First-principles data

wurtzite AlN with Zn on 16.7% of the cation sites and Ti on 16.7% of the cation sites, stress-free, one quasi-random Al32Zn8Ti8N48 cell
functional: r2SCAN+rVV10
stiffened longitudinal acoustic velocity along c: 9.11 km s⁻¹

gas-phase reaction Sb(NiPr2)3 → Sb(NHiPr)(NiPr2)2 + propene
functional: transition-state theory on ωB97M-V//PBE0-D3(BJ)
remark: not checked against measurements
log10 k_uni (s⁻¹) in the high-pressure limit at 200 °C: -16.7
log10 k_uni (s⁻¹) in the high-pressure limit at 300 °C: -11.5
log10 k_uni (s⁻¹) in the high-pressure limit at 400 °C: -7.8

substrate-free ZrO2 film with a thickness of 5 cation layers, cut parallel to the (111) plane of the polar Pca21 crystal, polar axis along c, 2 O per surface replaced by 2 F each, per 46 Å² cell
functional: one-shot HSE06 on r2SCAN+rVV10 orbitals and geometries
remark: not checked against measurements
energy of the uncleaved crystal above the bulk monoclinic phase (space group P21/c): 62.4 meV per cation

polar orthorhombic (Pca21) ZrO2 with Ge on 6.25% of the cation sites, Zr30Ge2O64 SQS supercell, one configuration, matched to the polar phase's (111) plane at -1% biaxial strain, own lowest-energy orientation
functional: r2SCAN+rVV10
average Bader charge of Ge: 2.52 e
average Bader charge of Zr: 2.69 e
average Bader charge of O: -1.34 e